According to r²SCAN+rVV10, a freestanding Hf0.5Zr0.5O2 membrane with (100) faces and 6 cation layers, derived from the polar oIII polymorph (Pca2_1) (polar c axis, layer-by-layer Hf/Zr ordering, 1 adsorbed HCl per face per 26 Å² surface unit cell) (remark: not checked against measurements) has a mean bond distance from O to its 4 nearest-neighbor cations at the surface the polarization points toward of 2.18 Å, an average q_Bader of O bound to 4 cations (P+ face) of -1.33 e, a mean length of the bonds from OH to its 2 coordinating metal ions at the positive polar termination of 2.12 Å and an average Bader charge of OH coordinated to 2 cations on the positively polarized surface of -0.68 e.